Calculated properties

compound	case	method	remark	electric quadrupole coupling constant C_Q of the O-17 nucleus [MHz]
low-density a-InGaZnO$_4$ (ρ = 4.75 g/cm³)	O atom (bonded to 1 In, 1 Ga and 1 Zn; to 2 Ga and 1 Zn without the defect; 2.97 Å from the defect) at interstitial H (charge -1; as a hydroxyl; nearest metals Ga at 2.4 Å, Zn at 2.6 Å, In at 2.6 Å, Ga at 3.0 Å and Ga at 3.1 Å)	LAK on r2SCAN geometries	such values missed their lab check; a learned potential made the glass; metals trap two of the electrons, and in HSE06 such forms are almost never as stable as charge +1; includes a lasting rearrangement of the glass	3.92